DFT results

Task: estimate the PBE0@PBE result for a 2D form of germanium phosphide.
Answer: CBM depth below vacuum 3.2 eV

Task: estimate the GGA-PBE result for a 2D form of indium monoselenide.
Answer: CBM depth below vacuum 4.5 eV

Task: estimate the r²SCAN result for a 2D form of WRe2S3Se3 (+2% biaxial strain in its plane) (remark: doubtful).
Answer: CBM depth below vacuum 4.3 eV

Q: What does HSEsol give for a 2D form of Sn4Te3Se?
A: The CBM depth below vacuum is 3.4 eV.

Task: estimate the GGA-PBEsol result for a sheet of ZrSnS4 (+2.4% uniaxial strain in its plane, at right angles to a shortest lattice vector, other dimensions held).
Answer: CBM depth below vacuum 6.3 eV

Task: estimate the GGA-PBEsol result for a sheet of Sb2Se2Te (+4.5% biaxial strain in its plane) (remark: doubtful).
Answer: CBM depth below vacuum 5.0 eV

Q: What does PW91 give for a 2D form of gallium(II) sulfide?
A: The CBM depth below vacuum is 3.8 eV.

Q: What does revTPSS give for a 2D form of WMoS2Se2?
A: The CBM depth below vacuum is 4.0 eV.

Q: What does r2SCAN+D3(BJ) give for a 2D form of BiSbSeTe2 (+1% biaxial strain in its plane) (remark: doubtful)?
A: The CBM depth below vacuum is 4.4 eV.

Q: What does r²SCAN give for a sheet of CrGaS2I2 (remark: doubtful)?
A: The CBM depth below vacuum is 5.1 eV.

Task: estimate the GGA-PBEsol result for a sheet of HfSnS4.
Answer: CBM depth below vacuum 6.3 eV

Task: estimate the HSE06@PBE result for a sheet of SnCdS2 (remark: doubtful).
Answer: CBM depth below vacuum 3.8 eV